Computed values

We ran PBEsol+DMFT on Fe3 Ir1 (space group No. 194) (biaxial ε_∥ = +1.5%, (0001) plane) and found that its largest lasting magnetic moment of any d shell in the paramagnetic regime is 0.488 μB, its max. d-shell μ_inst is 1.933 μB and its effective mass enhancement is 1.616.
When Al1 Cr3 Mn1 Se8 Zn1 (space group No. 160) is calculated with PBEsol+DMFT, the largest lasting magnetic moment of any d shell in the paramagnetic regime is 4.739 μB and the max. d-shell μ_inst is 4.768 μB.
We ran PBEsol+DMFT on Co3 Ge1 Mn2 (space group No. 164) and found that its largest lasting magnetic moment of any d shell in the paramagnetic regime is 3.339 μB and its max. d-shell μ_inst is 3.534 μB.
When FeIr2Co (space group Pmmn) is calculated with PBEsol+DMFT, the largest lasting magnetic moment of any d shell in the paramagnetic regime is 1.275 μB, the max. d-shell μ_inst is 2.140 μB and the effective mass enhancement is 2.045.
We ran PBEsol+DMFT on Mn1 Ru3 Ta2 (space group No. 123) and found that its largest lasting magnetic moment of any d shell in the paramagnetic regime is 3.801 μB and its max. d-shell μ_inst is 3.925 μB.
We ran PBEsol+DMFT on hexagonal Mn3Ge (space group P63/mmc) (+1.5% uniaxial strain along [0001]) and found that its largest lasting magnetic moment of any d shell in the paramagnetic regime is 3.151 μB and its max. d-shell μ_inst is 3.413 μB.
When Mn1 Ni1 Rh1 Zn1 (space group No. 47) is calculated with PBEsol+DMFT, the largest lasting magnetic moment of any d shell in the paramagnetic regime is 3.664 μB and the max. d-shell μ_inst is 3.799 μB.
We ran PBEsol+DMFT on NbPt3 (space group P21/m) (-3.6% biaxial strain in the (010) plane, other dimensions held) and found that its largest lasting magnetic moment of any d shell in the paramagnetic regime is 0.076 μB, its max. d-shell μ_inst is 1.702 μB and its effective mass enhancement is 1.045.